| Compound | Symmetry | System | Functional | Remark | Surface energy γ [J m⁻²] |
|---|---|---|---|---|---|
| ZrAuAl2 | Cmcm, no. 63 | (1 0 0) surface plane, d_slab = 10.2 Å | HISS | doubtful: it includes the strain energy of another functional's geometry | 1.78 |
| BaCa | P4/nmm, no. 129 | (1 0 0) surface plane, d_slab = 9.3 Å | HISS | doubtful: it includes the strain energy of another functional's geometry | 0.38 |
| RhPt | R-3m, no. 166 | (10-11) surface plane, d_slab = 4.7 Å | r2SCAN+SOC | doubtful: it includes the strain energy of another functional's geometry | 2.12 |
| Cr2CoC | Pnma, no. 62 | (0 1 0) surface plane, d_slab = 9.7 Å | DFT-LDA | doubtful: it includes the strain energy of another functional's geometry | 4.09 |
| VRh2Ga | P4/mmm | (110) surface, 3.9 Å film | DFT (PBEsol) | - | 2.33 |
| orthorhombic Cu2GeSe3 | Imm2 | (010) surface, 5.8 Å film | DFT-LDA | doubtful: it includes the strain energy of another functional's geometry | 0.47 |
| TaW4Mo4 | I4/mmm, no. 139 | (1 0 0) surface plane, d_slab = 18.9 Å | HSE12s | doubtful: it includes the strain energy of another functional's geometry | 4.18 |
| MoRu4Co | P-6m2, no. 187 | (11-20) surface plane, d_slab = 6.7 Å | DFT (PBEsol) | - | 3.33 |
| TiSiNbGe3 | C2, no. 5 | (1 0 0) surface plane, d_slab = 4.3 Å | r2SCAN meta-GGA | - | 1.22 |
| CsAsF4 | C2, no. 5 | (1 0 0) surface plane, d_slab = 7.6 Å | r2SCAN+SOC | doubtful: it includes the strain energy of another functional's geometry | 0.09 |
| Ni3Au2In2 | R-3m, no. 166 | (0001) surface plane, d_slab = 6.7 Å | HSEsol | doubtful: it includes the strain energy of another functional's geometry | 1.26 |
| CaLa2Ni2 | Cmmm | (100) surface, 6.2 Å film | PET-OMat-S (machine-learned potential) | - | 0.65 |
| HfRu2Si2 | I4/mmm, no. 139 | (1 0 0) surface plane, d_slab = 6.1 Å | PET-OMAD-S (machine-learned potential) | - | 2.54 |
| MnFe2Ni3 | Amm2 | (010) surface, 3.4 Å film | HISS | doubtful: it includes the strain energy of another functional's geometry | 1.31 |
| Nb5In2 | C2/m, no. 12 | (1 0 0) surface plane, d_slab = 5.0 Å | PET-OMAD-S (machine-learned potential) | - | 1.98 |
| Cs2NiPo2 | Immm | (010) surface, 4.2 Å film | HSE12 | doubtful: it includes the strain energy of another functional's geometry | 0.39 |
| SrPdMnGe2 | I-4m2, no. 119 | (1 0 0) surface plane, d_slab = 4.3 Å | r2SCAN meta-GGA | doubtful: it includes the strain energy of another functional's geometry | 1.09 |
| Ir3Ni | P-6m2, no. 187 | (11-20) surface plane, d_slab = 6.7 Å | BLYP | doubtful: it includes the strain energy of another functional's geometry | 2.42 |
| CoAg | P3m1, no. 156 | (11-20) surface plane, d_slab = 5.4 Å | DFT (PBEsol) | - | 1.53 |
| NbTe4 | P4/mcc, no. 124 | (1 0 0) surface plane, d_slab = 19.5 Å | AM05 | - | 0.13 |
| Hg2Zn3Se4Te | R3m, no. 160 | (0 1 0) surface plane, d_slab = 4.2 Å | HSE06 hybrid DFT | - | 0.16 |
| ZnSeF | C2, no. 5 | (1 0 0) surface plane, d_slab = 13.6 Å | SevenNet-l3i5 (machine-learned potential) | - | 0.24 |
| Ti5Se4 | I4/m, no. 87 | (1 0 1) surface plane, d_slab = 9.7 Å | MACE-MPA-0 (machine-learned potential) | - | 1.18 |
| Rb2HgO2 | I4/mmm, no. 139 | (1 1 0) surface plane, d_slab = 11.6 Å | DFT-LDA | doubtful: it includes the strain energy of another functional's geometry | 0.26 |
| BaSrZnAl | R3m, no. 160 | (11-20) surface plane, d_slab = 6.7 Å | HSE12 | doubtful: it includes the strain energy of another functional's geometry | 0.57 |
| Y3Ag2Al | P4/mmm, no. 123 | (1 1 0) surface plane, d_slab = 7.5 Å | PET-OMAD-S (machine-learned potential) | - | 1.04 |
| Sc2CoSi2 | C2/m, no. 12 | (0 1 0) surface plane, d_slab = 5.9 Å | DFT (PBEsol) | - | 2.21 |
| Mn8Co | I4/mmm, no. 139 | (1 0 1) surface plane, d_slab = 9.4 Å | PET-OMat-S (machine-learned potential) | - | 2.69 |
| Mg3ZnO4 | P4/nmm | (100) surface, 7.5 Å film | r2SCAN meta-GGA | - | 2.29 |
| SrMgZnGa2 | I-4m2, no. 119 | (1 0 0) surface plane, d_slab = 8.7 Å | MACE-MPA-0 (machine-learned potential) | - | 0.76 |
| TbIr2B2 | Fddd | (100) surface, 4.4 Å film | PET-OMat-S (machine-learned potential) | - | 1.73 |
| In2GeSTe2 | I4mm, no. 107 | (1 1 0) surface plane, d_slab = 11.8 Å | rev-vdW-DF2 | doubtful: it includes the strain energy of another functional's geometry | 0.29 |